Q: What does DFT-r2SCAN give for an O atom (bonded to 1 In, 1 Ga and 2 Zn; 2.88 Å from the defect) at an O vacancy holding one H (charge -1; as H on metal; the missing O was bonded to 2 In and 1 Ga; nearest metals In at 1.4 Å, In at 2.1 Å, Ga at 2.7 Å, Ga at 3.2 Å and Zn at 3.2 Å) in low-density amorphous InGaZnO₄ (5.53 g/cm³) (remark: such values missed their lab check; a learned potential made the glass; it may ionize in a larger cell; metals trap two of the electrons, and in HSE06 such forms are almost never as stable as charge +1)?
A: The quadrupole coupling C_Q of ¹⁷O is -2.12 MHz and the field-gradient asymmetry η is 0.78.